Computed values

## one F atom replacing one O atom in amorphous In-Ga-Zn oxide (In:Ga:Zn atomic ratio 1:1:2), O site coordinated by one Ga (1.92 Å), two Zn (1.94, 2.03 Å) and one In (2.20 Å) in the pristine host
HSE06 (relaxed in HSE06) results
remark: a learned potential made the glass; not checked against measurements; one site in one model
Fermi level, counted upwards from the conduction band minimum, at which the ion takes two electrons and parts into a neutral O vacancy and a distant ion (charge +1): 0.45 eV

## one Cl atom replacing one O atom in amorphous In-Ga-Zn oxide (In:Ga:Zn atomic ratio 3:1:1), O site with d(O–Ga) = 1.87 Å and d(O–In) = 2.18, 2.25, 2.30 Å in the defect-free cell
r2SCAN meta-GGA results
remark: a learned potential made the glass; not checked against measurements; one site in one model
Fermi level, counted upwards from the conduction band minimum, at which the ion takes two electrons and parts into a neutral O vacancy and a distant ion (charge +1): 0.59 eV

## Cl on O's site in amorphous In-Zn oxide (In:Zn = 1:2), at an O site originally bonded to Zn at 2.02 Å, Zn at 2.04 Å, In at 2.09 Å, In at 2.16 Å
HSE06 (relaxed in HSE06) results
remark: a learned potential made the glass; not checked against measurements; one site in one model
Fermi level, counted upwards from the conduction band minimum, at which the ion takes two electrons and parts into a neutral O vacancy and a distant ion (charge +1): 0.35 eV

## substitutional F on the O site in amorphous In-Ga-O (In:Ga = 3:1), 3-fold O site, pre-defect distances 1.93/1.93 Å to Ga and 2.13 Å to In
HISS results
remark: a learned potential made the glass; not checked against measurements; one site in one model
Fermi level, counted upwards from the conduction band minimum, at which the ion takes two electrons and parts into a neutral O vacancy and a distant ion (charge +1): 0.40 eV

## substitutional Cl on the O site in amorphous In-Ga-O (In:Ga = 1:5), 4-fold O site, pre-defect Ga–O distances 1.89/1.93/2.06/2.28 Å
HISS results
remark: a learned potential made the glass; not checked against measurements; one site in one model; includes a lasting rearrangement of the glass; a lower form of another sort isn't counted
Fermi level, counted upwards from the conduction band minimum, at which the ion takes two electrons and parts into a neutral O vacancy and a distant ion (charge +1): -0.08 eV

## F_O defect in amorphous In₂O₃, 4-fold O site, pre-defect In–O distances 2.12/2.15/2.17/2.47 Å
r2SCAN meta-GGA results
remark: a learned potential made the glass; not checked against measurements; one site in one model; includes a lasting rearrangement of the glass
Fermi level, counted upwards from the conduction band minimum, at which the ion takes two electrons and parts into a neutral O vacancy and a distant ion (charge +1): 0.98 eV

## F on O's site in amorphous Ga-Zn oxide (Ga:Zn = 1:1), at an O site originally bonded to Ga at 1.83 Å, Zn at 1.97 Å, Zn at 2.07 Å, Zn at 2.31 Å
HSE06 hybrid DFT results
remark: a learned potential made the glass; not checked against measurements; one site in one model
Fermi level, counted upwards from the conduction band minimum, at which the ion takes two electrons and parts into a neutral O vacancy and a distant ion (charge +1): -0.05 eV

## one F atom replacing one O atom in amorphous In-Ga-Zn oxide (In:Ga:Zn atomic ratio 10:1:1), O site, d(In–O) = 2.01, 2.12, 2.14 Å in the defect-free cell
HISS results
remark: a learned potential made the glass; not checked against measurements; one site in one model
Fermi level, counted upwards from the conduction band minimum, at which the ion takes two electrons and parts into a neutral O vacancy and a distant ion (charge +1): 0.30 eV

## chlorine-on-oxygen substitutional defect in InGaZnO₄ (amorphous, 270 K/ps cooling), O site originally coordinated by Ga (1.82 Å) and two In (2.14 and 2.32 Å)
HISS results
remark: a learned potential made the glass; not checked against measurements; one site in one model; includes a lasting rearrangement of the glass
Fermi level, counted upwards from the conduction band minimum, at which the ion takes two electrons and parts into a neutral O vacancy and a distant ion (charge +1): 0.12 eV